Simulation summary

Within DFT (PBEsol), In2NP (space group P3m1) (+1.5% shear strain between [11-20] and [0001]) is found to have a N(E) within ~0.2 eV of E$_{F}$ of 0.127 states/eV per atom, an E$_{strained}$ − E$_{unstrained}$ of 0.375 meV atom⁻¹ and a shear stress of 0.401 GPa.
NbTi$_{3}$Si$_{3}$Ge (space group Pm, monoclinic) (+2% axial strain in the [100] direction) was studied in DFT (PBEsol), where its N(E) within ~0.2 eV of E$_{F}$ equals 0.602 states/eV per atom, its E$_{strained}$ − E$_{unstrained}$ equals 2.305 meV atom⁻¹ and its uniaxial stress (tension positive) equals 2.374 GPa.
ordered PbMo$_{0.5}$W$_{0.5}$O$_{4}$ (space group I$\bar{4}$, tetragonal) (-1% axial strain in the [110] direction) was studied in DFT (PBE) (remark: doubtful), where its m$_{h}$* (harmonic average over directions) equals 1.482 m₀.
B2 PtAl (space group Pm-3m) was studied in MACE-MPA-0 (machine-learned potential), where its atomic volume equals 14.6 Å³ per atom.